InGaZnO4 in the amorphous state, Zn atom (bonded to 4 O; 3.57 Å from the defect) at an O vacancy with one H 2.6 Å away (charge -1; as H on metal; the missing O was bonded to 1 In, 1 Ga and 1 Zn; the metals nearest to the vacant site are In at 1.5 Å, Ga at 1.6 Å, Ga at 2.6 Å, Ga at 3.5 Å and Ga at 3.6 Å)
functional: r²SCAN
remark: such values missed their lab check; a learned potential made the glass; the structure isn't a minimum in HSE06; metals trap two of the electrons, and in HSE06 such forms are almost never as stable as charge +1
QCC C_Q for Zn-67: 22.1 MHz
EFG tensor asymmetry: 0.68

(0001)-oriented β-Si3N4 covered by NH2 and NH species at respective areal densities of 6.0 and 6.0 per nm², etch step (*N)SiF3 + CHF3(g) → *N(CHF2) + SiF4(g) (CHF3 breaking the last Si-N back bond; once the site has reacted with 2 HF), 1.50 nm² slab model
functional: r2SCAN+rVV10
remark: not checked against measurements; a better way to the gas may need less
desorption energy of the gas-phase product: 0.42 eV

zinc-blende ZnSe (F-43m), H–Al complex (H_i–Al_Zn), charge 0, atom: Al with 1 H at 1.62 Å and 4 Se at 2.44 to 2.79 Å, part of the defect
functional: r²SCAN
ground-state partial charge on aluminum from Bader analysis: 2.19 e

C-decorated Σ3(111)/[1-10] coherent twin GB in fcc-Ir, interstitial site, solute coverage 5.21 atoms/nm²
functional: r²SCAN
remark: the solute's site lies off the boundary plane
nearest-neighbour C–Ir spacing (minimum): 2.04 Å
Bader charge of the C solute: -0.66 e
normal expansion relative to the clean grain boundary: 0.29 Å

amorphous oxide with a metal composition of In:Ga:Zn = 3:1:1, O atom (bonded to 4 In; 2.74 Å from the defect) at an O vacancy (charge 0; the missing O was bonded to 4 In; nearest metals In at 1.9 Å, In at 2.3 Å, In at 2.6 Å, In at 2.6 Å and In at 2.8 Å)
functional: r²SCAN
remark: such values missed their lab check; a learned potential made the glass; it may ionize in a larger cell
nuclear quadrupole coupling constant C_Q of ¹⁷O: 3.32 MHz
EFG tensor asymmetry: 0.43

Hf0.75Zr0.25O2 (Pbcn, SG 60) with lanthanum at 6.25% of cation sites, charge neutrality being kept by oxygen vacancies at 1.56% of oxygen sites, fully relaxed, single Hf23Zr7La2O63 SQS
functional: HSE06 on r2SCAN+rVV10 geometries
remark: not checked against measurements
ΔE vs. Pca2_1: 30.3 meV per formula unit

diamond cubic Si (Fd-3m), Zn on Si's site next to interstitial Co, charge 0, spin 1/2, about Cs symmetry, nucleus: Si with 4 Si at 2.36 to 2.39 Å and 1 Co at 2.84 Å, 2.84 Å from the atom with the most spin
functional: DD-PBE0 on HSE06 geometries
remark: the ground state is unsure; may be spin-contaminated; the isotropic part lacks core polarization
isotropic ²⁹Si hyperfine parameter A_iso: -19.7 MHz
A_dip(²⁹Si) (A∥ = A_iso + 2A_dip): -1.69 MHz

wurtzite AlN (P63mc), Zn on Al's site next to a vacancy of N, charge +1, spin 1/2, about Cs symmetry, nucleus: N with 4 Al at 1.84 to 1.92 Å, 1.84 Å from the atom with the most spin, mean of 2 alike
functional: r2SCAN on HSE06 geometries
e²Qq/h (¹⁴N): 0.40 MHz
Voronoi spin population of the atom: 0.026 electrons

gas-phase insertion Ti(CH3)2Cp2 + SiH2 → Ti(SiH2CH3)(CH3)Cp2
functional: ωB97M-V//ωB97X-D3(BJ)
remark: this method missed its lab check on transition metals' reaction enthalpies
enthalpy change of the reaction at 298 K: -279.4 kJ mol⁻¹
Gibbs free energy change for the reaction at 100 °C and 1 bar: -218.4 kJ mol⁻¹
Gibbs free energy change for the reaction at 200 °C and 1 bar: -201.9 kJ mol⁻¹
Gibbs free energy change for the reaction at 300 °C and 1 bar: -185.5 kJ mol⁻¹
Gibbs free energy change for the reaction at 400 °C and 1 bar: -169.2 kJ mol⁻¹

hydroxylated monoclinic HfO2(-111), with 2.3 terminal OH and 2.3 bridging OH per nm², Ru atom (bonded to 8 C) of intact adsorbed RuCpEt(CO)2, coverage 0.76 per nm²
functional: HSE06 ΔSCF on r2SCAN+rVV10 geometries
remark: not checked against measurements; less sure for a transition metal in a compound
core-level Ru 3d5/2 binding-energy shift (relative to Ru bonded to 8 C in gaseous RuCpEt(CO)2): 0.02 eV

amorphous oxide of In and Ga in the atomic ratio 1:1, O atom (bonded to 2 In and 1 Ga; 3.47 Å from the defect) at an O vacancy holding one H (charge -1; as H on metal; the missing O was bonded to 1 In and 2 Ga; nearest metals Ga at 1.7 Å, In at 2.0 Å, Ga at 3.0 Å, Ga at 3.5 Å and Ga at 3.5 Å)
functional: r²SCAN
remark: not checked against measurements; a learned potential made the glass; it may ionize in a larger cell; metals trap two of the electrons, and in HSE06 such forms are almost never as stable as charge +1; includes a lasting rearrangement of the glass; without the cell's charged background, about 0.2 eV higher per unit of positive charge; with the core hole its sign may differ
initial-state O 1s core-level binding energy shift relative to the O average in the defect-free film: 0.64 eV
initial-state O 1s core-level binding energy shift relative to the same atom in the defect-free structure: 0.11 eV

clean Pt(111), ordered monolayer of the carboxylic acid C7H5F9O2 (R-COOH → RCOO* + ½ H2, R = 1H,1H,2H,2H-perfluorohexyl), surface density 3 molecules per nm², 1 in each cell
functional: r2SCAN+rVV10 on rev-vdW-DF2 geometries
remark: this kind of calculation missed its lab check; such changes were mostly too negative
work function difference (coated minus uncoated): -0.07 eV